| Crystal | System | Functional | Net spin on all the C atoms [electrons] | Net spin on all the Si atoms [electrons] |
|---|---|---|---|---|
| 4H-SiC | Si vacancy, 4H polytype, quasi-cubic silicon site, -3 charge state, spin-1/2, approximately Cs symmetry | HSE06 hybrid DFT | 0.96 | 0.04 |